Calculations on Ni3InSi2 [P6/mmm] with MACE-MPA-0 (machine-learned potential) (remark: without LO-TO splitting) yield a highest zone-center phonon of 351 cm⁻¹.

With DFT-PBEsol, we obtain for Mn2InGa [P4/mmm] (remark: without LO-TO splitting) a highest zone-center phonon of 258 cm⁻¹.

With HSEsol, we obtain for LaNiCu2 [R3m] (remark: without LO-TO splitting) a highest zone-center phonon of 238 cm⁻¹.

Calculations on ordered Al0.5Ga0.5N [R3m] (-0.8% biaxial strain in the (0001) plane) with DFT-r2SCAN (remark: without LO-TO splitting) yield a highest zone-center phonon of 809 cm⁻¹.